Calculated properties

Hg3V5O14 [P31m, No. 157]
functional: PBE+U
maximum site-projected spin moment: 0.070 μB

Sb2FeAlO6 [C2/m]
functional: PW91
remark: doubtful
maximum site-projected spin moment: 3.273 μB

Cs4HgNi3F12 [R-3m, No. 166]
functional: r2SCAN
maximum site-projected spin moment: 1.734 μB

Cu2NiAs2O7 [C2/c, No. 15]
functional: PBE+U
maximum site-projected spin moment: 1.800 μB

NiCrO4 [Cmcm, No. 63]
functional: r2SCAN
maximum site-projected spin moment: 1.585 μB

ScBi4Mn3O12 [C2, No. 5]
functional: PBE+U
maximum site-projected spin moment: 3.940 μB

PbRuO3 [R3m, No. 160], at the lattice parameters of PbZrO3
functional: PBE
maximum site-projected spin moment: 1.342 μB

NaLi3Cr2O6 [P2/c, No. 13]
functional: r2SCAN
maximum site-projected spin moment: 2.160 μB

filled skutterudite EuRu4P12
functional: PBE+U
maximum site-projected spin moment: 6.630 μB

MnZnO3 [R32, No. 155], (0001) in-plane biaxial strain of +3%
functional: LDA
maximum site-projected spin moment: 2.511 μB

NaCrSSe [R3m, No. 160]
functional: mBJ
maximum site-projected spin moment: 2.840 μB

FeZn2Al3 [R-3c, No. 167]
functional: PBE
maximum site-projected spin moment: 0.670 μB

PbRu2SnO6 [P4/mmm, No. 123]
functional: HSEsol
remark: doubtful
maximum site-projected spin moment: 1.071 μB

ZnCr2O4 [I4_1/amd, No. 141]
functional: TASK
maximum site-projected spin moment: 2.841 μB

Ca5V4NiO15 [P-3m1, No. 164]
functional: r2SCAN
maximum site-projected spin moment: 1.540 μB

La3CoSnO8 [Cmcm, No. 63]
functional: PBE+U
maximum site-projected spin moment: 2.990 μB

Gd2AgGe3 [Fmmm, No. 69]
functional: PBE+U
maximum site-projected spin moment: 6.940 μB

MnHg2Te3 [Cm, No. 8], shear strain of +4.5% between the [010] and [001] directions
functional: HSEsol
maximum site-projected spin moment: 4.384 μB

V2Mn2InO10 [C2/m]
functional: PBE+U
maximum site-projected spin moment: 3.550 μB

Hf2Ni2Sn [P4_2/mnm, No. 136]
functional: PBE
maximum site-projected spin moment: 0.000 μB

CdMnTe2 [Cmmm, No. 65], (100) in-plane biaxial strain of +1%
functional: PBEsol
maximum site-projected spin moment: 4.425 μB

GdPtGa [Pnma]
functional: PBE+U
maximum site-projected spin moment: 6.920 μB

MnPS3, 2D form, under an in-plane biaxial strain of -0.75%
functional: PBE
maximum site-projected spin moment: 4.204 μB
energy relative to the unstrained structure: 1.217 meV/atom
average in-plane stress (tensile positive): -0.626 N/m

CoNi2Cl6, 2D form
functional: PBEsol
maximum site-projected spin moment: 2.441 μB

NaCrO2 [C2/m], +3% uniaxial strain along [001], other dimensions held
functional: PBE
maximum site-projected spin moment: 2.998 μB

Na2Tl2Fe2O7 [P-3m1, No. 164]
functional: PBE+U
maximum site-projected spin moment: 3.220 μB

pyrochlore Y2Mn2O7, -2.25% uniaxial deformation along [001]
functional: PBEsol
maximum site-projected spin moment: 2.469 μB
energy relative to the unstrained structure: 4.933 meV/atom
uniaxial stress σ (positive in tension): -6.337 GPa

FeCl3, sheet
functional: revPBE
remark: not the ground state
maximum site-projected spin moment: 3.840 μB

H4MnO2Br2 [C2/m], +2% uniaxial strain along [010]
functional: HSE06
remark: not the ground state
maximum site-projected spin moment: 4.586 μB

K2NaMoF6 [Fm-3m]
functional: PW91
maximum site-projected spin moment: 2.514 μB

Ca3Ir2CrO9 [Cmcm]
functional: r2SCAN
maximum site-projected spin moment: 2.640 μB

Co2Te2O9 [Fdd2, No. 43]
functional: r2SCAN
maximum site-projected spin moment: 0.780 μB